We ran r2SCAN+rVV10//rev-vdW-DF2 on the reaction (CH3)2NNH2* → N(CH3)2* + NH2* on Ru(0001) precovered with 1.3 cod per nm² (1.59 nm² cell, cod: 1,5-cyclooctadiene) (remark: the same calculation in rev-vdW-DF2 missed its lab check on clean surfaces' barriers; any barrier to entering the layer is left out) and found that its energy of the transition state relative to the gas-phase reactant is -1.25 eV.
We ran r2SCAN on a threefold-coordinated Ga atom with one dangling bond and three N neighbours, near the interface between SiO2 and the polar faces of GaN (0.7 Å into the GaN from interface 1, the Ga face, (0001), of GaN against SiO2, total charge 0, reaction: among the atoms of Ga-H + HF, a step that breaks Ga-O and F-H and forms Ga-F and H-H) (remark: one path at one site in one model; a more direct path may be much lower; the H2 is bound to the site; an end point may not be fully relaxed; the top is that of the reactants' approach, before the bond breaks; more than one step, with one saddle converged; the path dips below its end; only H's modes are counted, with one too many at the saddle; not checked against measurements) and found that its zero-point correction to the forward barrier (with hydrogen) is -0.021 eV, its zero-point correction to the forward barrier (with deuterium) is -0.015 eV, its zero-point correction to the reverse barrier (with hydrogen) is 0.057 eV, its zero-point correction to the reverse barrier (with deuterium) is 0.040 eV, its zero-point correction to the reaction energy (with hydrogen) is -0.078 eV and its zero-point correction to the reaction energy (with deuterium) is -0.055 eV.
When the iridium interstitial (Ir_i) in α-aluminium oxide (charge +2, spin 1/2, about Ci symmetry, nucleus: O with 4 Al at 1.90 to 2.15 Å and 1 Ir at 2.03 Å, 2.03 Å from the atom with the most spin, mean of 4 alike) is calculated with PBEsol on HSE06 geometries, the isotropic ¹⁷O hyperfine coupling a is -3.40 MHz, the axial ¹⁷O hyperfine coupling b (A∥ = a + 2b) is -1.71 MHz, the quadrupole coupling eQVzz/h of ¹⁷O is -4.12 MHz and the net spin on the atom (in its Voronoi cell) is 0.007 electrons.
We ran rev-vdW-DF2 on the reaction Co(CH2CHCH2)(CO)3(g) + 3/8 (CH3)3CNH2(g) → Co(s) + 3/8 CH3C(CH2)NH2(g) + 13/8 CH2CCH2(g) + 3/2 CO2(g) (remark: this method missed its lab check, putting depositions too far uphill) and found that its electronic reaction energy is 1.81 eV, its reaction free energy with each gas at 1 bar (200 °C) is 0.26 eV, its reaction free energy with each gas at 1 bar (300 °C) is -0.03 eV and its reaction free energy with each gas at 1 bar (400 °C) is -0.32 eV.
When the reaction Zr* + 4 F* + 4 Si(CH3)3(OCH3)(g) → Zr vacancy + Zr(OCH3)4(g) + 4 SiF(CH3)3(g) at a top Zr atom (originally bonded to 6 F) on amorphous-phase ZrF4 (surface unit cell of 1.39 nm²) is calculated with rev-vdW-DF2//r2SCAN+rVV10 (remark: r2SCAN+rVV10 missed its lab check on which materials etch; one site of one small amorphous model), the overall reaction energy per atom removed is 2.19 eV.
When the gas-phase dissociative electron attachment e⁻ + Hf(OMe)3(OSiMe3) → Hf(OMe)2(OSiMe3)⁻ + OCH3 is calculated with B2GP-PLYP-D3(BJ)//ωB97X-D3(BJ) (remark: not checked against measurements), the thermochemical threshold energy at 0 K is 4.74 eV.
When sodium interstitial migration in tantalum(III) nitride [No. 189] is calculated with PBEsol on r2SCAN geometries (remark: not checked against measurements), the migration barrier (within the (001) plane) is 1.60 eV and the migration barrier (in all three dimensions) is 1.60 eV.
When one impact of a neutral 25 eV Ar atom on hydroxylated monoclinic HfO2(-111), with 2.3 terminal OH, 2.3 bridging OH and 2.3 H2O per nm² (incident along the normal, aimed at a point 0.1 Å from the highest Hf atom, on a line that passes 1.78 Å from O 1.0 Å below the top and 0.10 Å from Hf 2.1 Å below the top, slab at 0 K, at the moment of the greatest force on the projectile) is calculated with r2SCAN+rVV10 on r2SCAN geometries (remark: not checked against measurements; one trajectory, not a mean), the potential energy (relative to the slab at rest and the projectile far away) is 19.91 eV.